DFT results

bct In(110)/rhombohedral LaAlO3(01-12) by r²SCAN+rVV10 -> minimum interfacial distance 2.18 Å
R-3m LiPb(11-20) on Cmcm Ca3VN3(100) by r²SCAN+rVV10 -> minimum interfacial distance 2.05 Å, interface dipole barrier 1.68 eV
MgCu2-type NdPt2(111)/orthorhombic MgSiN2(010) by r²SCAN+rVV10 -> minimum interfacial distance 2.18 Å, interface dipole barrier 0.30 eV
trigonal TiSe2(0001)/rhombohedral In6WO12(0001) by r²SCAN+rVV10 -> minimum interfacial distance 3.01 Å, interface dipole barrier -0.42 eV
Fm-3m Pt(100) on I41/amd ScVO4(101) by r²SCAN+rVV10 -> minimum interfacial distance 2.15 Å, interface dipole barrier 1.46 eV
B1 ThSe(100)/orthorhombic CdP2(100) by r²SCAN+rVV10 -> minimum interfacial distance 2.78 Å, interface dipole barrier -0.81 eV
tetragonal Zr2Ni(101)/tetragonal Cu2ZnGeSe4(101) by r²SCAN+rVV10 -> minimum interfacial distance 2.29 Å, interface dipole barrier -1.25 eV
rhombohedral Ni3S2(01-12)/rhombohedral Bi2Se3(0001) by r²SCAN+rVV10 -> minimum interfacial distance 2.22 Å, interface dipole barrier -0.56 eV